DFT results

crystal; space group; case; method; remark; result; lab value
B₄ScTi; P6/mmm; (1,1) superlattice; r2SCAN meta-GGA; -; "resistivity from phonons at 300 K (in the basal plane) 6.745 μΩ cm; electron-phonon coupling constant λ 0.252; electrons' mean free path at 300 K 17.30 nm"; -
CaLaSi₄; I-4m2; -; r2SCAN meta-GGA; -; "resistivity from phonons at 300 K (in the basal plane) 21.16 μΩ cm; resistivity from phonons at 300 K (along c) 83.30 μΩ cm; electron-phonon coupling constant λ 0.476; electrons' mean free path at 300 K 7.944 nm"; -
Ge₂Ta₂Y; I4/mmm; -; r2SCAN meta-GGA; -; "resistivity from phonons at 300 K (in the basal plane) 9.764 μΩ cm; resistivity from phonons at 300 K (along c) 37.20 μΩ cm; electron-phonon coupling constant λ 0.194; electrons' mean free path at 300 K 16.35 nm"; -
hexagonal close-packed Sn; -; -; DFT (PBEsol); doubtful; "resistivity from phonons at 300 K (in the basal plane) 13.90 μΩ cm; resistivity from phonons at 300 K (along c) 11.99 μΩ cm; electron-phonon coupling constant λ 1.413"; "Sn (I41/amd): resistivity = 13.1 μΩ cm (single crystal, along c, at normal temperature); Sn (phase not stated): electron–phonon coupling constant = 0.72 (empirical value); Sn (tetragonal, I41/amd): resistivity = 9.9 μΩ cm (single crystal, in the basal plane, 293 K)"